Computed values

transition state (TS) for gas-phase formation of W(OOSi(OSiH3)3)F5 and HF from WF6 and Si(OOH)(OSiH3)3, singlet path; second reactant: a molecular model of a hydroperoxide; surface modeled: silica
functional: ωB97X-D3(BJ)
H-F distance (forming bond): 1.05 Å
H-F Mayer bond order (forming bond): 0.64